Computed values

F in an interstitial position in cubic Y$_{2}$O$_{3}$ (μ$_{i}$ = μ$_{i}$(pure element) for every species) was studied in HSE (remark: a lower state may be missing; not checked against measurements), where its formation energy with Fermi level in mid gap equals -3.40 eV, its most stable charge with Fermi level in mid gap equals -1 e and its formation energy with Fermi level at valence band top (charge -1) equals -0.57 eV.
Within transition-state theory on optB88-vdW//r²SCAN+rVV10, the reaction [C5H7O2]* + MoO2Cl2 → Cl* + [C5H7O2]MoO2Cl* at a full inhibitor layer of acetylacetone (enol) (bound by Hacac → C5H7O2* + ½ H2; 2.7 per nm²) on clean copper (111) surface (cell footprint 1.48 nm², gas pressure set to 10 Pa) (remark: not checked against measurements; the adsorbed precursor is ionized, so this holds only at about one per cell; the product can fall back, so it assumes a further step that takes 1 s; with estimated vibrations) is found to have a log10 of the net rate per site in s⁻¹, ignoring competing reactions (250 °C) of -4.1, a log10 of the net rate per site in s⁻¹, ignoring competing reactions (400 °C) of -6.1 and a log10 of the net rate per site in s⁻¹, ignoring competing reactions (550 °C) of -7.3.